Au2Ga2Se3Te (space group C2) | EV93 | mean electron mass: 0.09 electron masses
Rb3Se6Si2Tl (space group P1) | PBEsol | mean electron mass: 1.42 electron masses
Rb2CaCd2O4 (space group C2/m) | LDA | mean electron mass: 0.39 electron masses
In2S2Te (space group I4_1md) | TASK | mean electron mass: 0.35 electron masses
Li2ReCl6 (space group R-3) | r2SCAN+D3(BJ) (remark: doubtful) | mean electron mass: 2.51 electron masses
Ba2C4CaO12Sr (space group Pm) | r²SCAN (remark: doubtful) | mean electron mass: 0.99 electron masses
Cl6CoSn (space group R-3) | HSEsol | mean electron mass: 0.69 electron masses
NaPt2Se3 (space group R-3m) | EV93 | mean electron mass: 0.35 electron masses
LuNaTe2 (space group P-3m1) | BEEF-vdW (remark: doubtful) | mean electron mass: 0.66 electron masses
AlInSb4Sc2 (space group R3m) | PBEsol | mean electron mass: 1.36 electron masses
BaSr3S4 (space group P4/mmm) | r²SCAN (remark: doubtful) | mean electron mass: 0.44 electron masses
O8P2SnSr (space group P-3) | HSE06 | mean electron mass: 0.58 electron masses
Cd3SSe3TeZn2 (space group Cm) | optB88-vdW (remark: doubtful: the gap is so narrow that the bands may be inverted) | mean electron mass: 0.05 electron masses
BiCl2ScSe2 (space group Cm) | LDA | mean electron mass: 0.71 electron masses
GeMg4O8Si (space group F-43m) | PBEsol | mean electron mass: 0.36 electron masses
BeCdS4Zn2 (space group I-42m) | PBEsol | mean electron mass: 0.20 electron masses